DFT results

When RePt7 in #225 is calculated with r2SCAN meta-GGA, the ΔE_f is 0.0 eV atom⁻¹. When the RbLa4InTe4(010) surface in #12 is calculated with r2SCAN+rVV10, the WF is 3.2 eV.